Simulation summary

* nitrosyl fluoride (space group #19): r2SCAN+rVV10 incompressibility 11 GPa
* La2Mg14Ga3 (space group #166): r²SCAN ω_max(Γ) without LO-TO splitting 312 1/cm, lowest optic-mode frequency ω_opt,min 72 1/cm, frequency ω for in-phase motion of lanthanum and its periodic copies 87 1/cm
* Ba2Os3IrB4 (space group P-4m2): r²SCAN mean atomic volume 18.3 Å³/atom
* TlNdO3 (space group #148): HSE06+D3 (remark: 4f levels left out) calculated lowest direct bandgap 3.43 eV